First-principles data

Q: What does r2SCAN-L give for La4SnSe3 (space group I4/mmm) (-2.25% uniaxial strain along [110])?
A: The density of states within about 0.2 eV of the Fermi energy is 0.460 states/eV per atom.

Q: What does HSE12s give for tetragonal Mo$_{4}$TaN$_{4}$ (space group I4/m, tetragonal)?
A: The density of states within about 0.2 eV of the Fermi energy is 0.224 states/eV per atom.

Q: What does AM05 give for tetragonal La$_{2}$Ni$_{3}$ZnSb$_{4}$ (space group P-4m2, tetragonal) ([110] axis strained uniaxially by -0.5%) (remark: doubtful: the average over energy may be far from the value at the Fermi level itself, and can even change the other way)?
A: The density of states within about 0.2 eV of the Fermi energy is 0.400 states/eV per atom.

Q: What does r²SCAN give for rhombohedral PtNi$_{2}$Ge$_{4}$ (space group R-3m, rhombohedral) (+1.2% equibiaxial strain in (0001))?
A: The density of states within about 0.2 eV of the Fermi energy is 0.324 states/eV per atom, the strain energy is 3.768 meV/atom and the ⟨σ$_{∥}$⟩ (tension positive) is 3.212 GPa.

Task: estimate the PBEsol result for tetragonal Pt$_{8}$Zr (space group I4/mmm, tetragonal).
Answer: density of states within about 0.2 eV of the Fermi energy 0.909 states/eV per atom, G$_{VRH}$ 96.15 GPa, Hill-averaged Young's modulus 257.6 GPa, single-crystal elastic constant C11 410.2 GPa, single-crystal elastic constant C12 170.4 GPa and single-crystal elastic constant C13 222.4 GPa

Task: estimate the PBEsol result for hexagonal Ti$_{4}$AuC$_{2}$As (space group P-6m2, hexagonal) ([11-20] axis strained uniaxially by +4.5%).
Answer: density of states within about 0.2 eV of the Fermi energy 0.610 states/eV per atom, strain energy 10.11 meV/atom and stress along the uniaxial loading direction (positive for tension) 6.664 GPa

Q: What does LDA give for Zr2Si (space group I4/mcm)?
A: The density of states within about 0.2 eV of the Fermi energy is 0.517 states/eV per atom.

Task: estimate the r²SCAN result for tetragonal Ti$_{4}$CrN$_{4}$ (space group I4/m, tetragonal).
Answer: density of states within about 0.2 eV of the Fermi energy 0.396 states/eV per atom, spin polarisation of the electronic states near the Fermi level -20.87 %, G$_{VRH}$ 153.3 GPa, Hill-averaged Young's modulus 371.5 GPa, single-crystal elastic constant C11 401.9 GPa and single-crystal elastic constant C12 107.3 GPa

Q: What does PBEsol give for RuMo4Ni (space group P3m1)?
A: The density of states within about 0.2 eV of the Fermi energy is 0.961 states/eV per atom.

Q: What does LDA give for SnVS3Se (space group Pm)?
A: The density of states within about 0.2 eV of the Fermi energy is 0.535 states/eV per atom, the spin polarisation of the electronic states near the Fermi level is 53.47 % and the maximum spin magnetic moment on a single atom is 0.739 μ_B.

Q: What does PBEsol give for hexagonal BaSn$_{2}$ (space group P6/mmm, hexagonal)?
A: The density of states within about 0.2 eV of the Fermi energy is 0.476 states/eV per atom.

Task: estimate the r2SCAN-L result for tetragonal V$_{5}$CuOs$_{4}$ (space group P4/mmm, tetragonal) (in the V$_{5}$CuFe$_{4}$ lattice).
Answer: density of states within about 0.2 eV of the Fermi energy 1.111 states/eV per atom

Q: What does PBEsol give for Mo4Co3Ir (space group Pmm2) (at 2 GPa)?
A: The density of states within about 0.2 eV of the Fermi energy is 0.913 states/eV per atom.

Task: estimate the optB88-vdW result for rhombohedral IrNi$_{2}$Ge$_{4}$ (space group R-3m, rhombohedral).
Answer: density of states within about 0.2 eV of the Fermi energy 0.349 states/eV per atom

Task: estimate the r2SCAN+rVV10 result for rhombohedral Ni$_{2}$AgAl$_{4}$ (space group R-3m, rhombohedral).
Answer: density of states within about 0.2 eV of the Fermi energy 0.400 states/eV per atom

Q: What does SCAN give for tetragonal MnNi$_{3}$Al$_{2}$ (space group P4/mmm, tetragonal)?
A: The density of states within about 0.2 eV of the Fermi energy is 0.503 states/eV per atom, the spin polarisation of the electronic states near the Fermi level is -29.26 % and the maximum spin magnetic moment on a single atom is 3.639 μ_B.